crystal	space group	case	experiment	method	remark	electron affinity [eV]
HgGeCl$_{6}$	-	2D sheet	-	HSE06@PBE	-	4.63
α-germanium(II) telluride(11$\bar{2}$0) slab	R3m	8.4 Å film	GeTe (R3m): electron affinity 4.2 eV (2e+20 carriers per cm³, from Al-Al2O3-GeTe junction, tunnelling)	r2SCAN meta-GGA	-	4.06
MoSeTe	R3m	2D sheet, 1 layer	-	DFT-LDA	doubtful	4.53
InGa2Al2As5	Cm	(010) surface, 8.2 Å film	-	r2SCAN meta-GGA	-	3.94
Ge4Si3C	P3m1	(11-20) surface, 7.5 Å film	-	DFT-LDA	-	4.69
cadmium dichloride	P$\bar{4}$m2	2D sheet, 2 layers	-	r2SCAN+rVV10	-	4.34
diamond (carbon)	-	(110) surface plane, 16.4 Å film, hydrogen-capped	-	rSCAN	-	0.70
SiGeAsP	-	sheet	-	DFT (PBE)	-	3.95
Sn$_{2}$SeS$_{3}$	-	neutral antisite S on the Sn sublattice (S$_{\mathrm{Sn}}$) (next to 4 S and 2 Se) in a sheet, 36-atom cell	-	HSE06@PBE	-	5.13
GeSiO$_{4}$(100) slab	P$\bar{4}$2$_{1}$m	8.6 Å film	-	DFT (PBEsol)	-	5.40
Pt$_{3}$Se$_{4}$S$_{2}$	R3	2D sheet, 1 layer	-	optB88-vdW	doubtful	4.38
Al$_{5}$PAs$_{4}$(11$\bar{2}$0) slab	R3m	8.0 Å film	-	DFT (PBE)	-	4.23
WMo2S6	-	sheet	-	HSE06 hybrid DFT	-	3.96
Ga3AlAs2P2	Cm	(010) surface, 3.9 Å film	-	optB88-vdW	-	3.86
cadmium diiodide	R3m	2D sheet, 1 layer	-	DFT-LDA	-	4.23
GeBi$_{2}$Te$_{4}$	R3m	2D sheet, 1 layer	-	rSCAN	doubtful	4.18